Calculated properties

r2SCAN+rVV10 gives a Cl atom (in Cl3Zr; bonded to Zr) of the adsorbed product of the step O-H* + ZrCl4 → O-ZrCl3* + HCl on hydroxylated h-La₂O₃(0001) with 10.0 OH nm⁻² (coverage = 0.83/nm2) (remark: one of several forms of this termination; the surface is metastable, as it has a lower form; the product may have lower forms) a length of the Cl–Zr bond of 2.49 Å and a height h above the top non-H atom of the adsorbate-free slab of 2.7 Å.
r2SCAN+rVV10 predicts that a Cl atom (in Cl2Zr; bonded to Zr) of reacted ZrCl4 (split into Cl2Zr (on N and Si) and 2 × Cl (on Si)) on adsorbate-free β-Si₃N₄(101̄0) (coverage = 0.76/nm2) (remark: other products may be lower) has a length of the Cl–Zr bond of 2.34 Å and a height h above the top non-H atom of the adsorbate-free slab of 3.1 Å.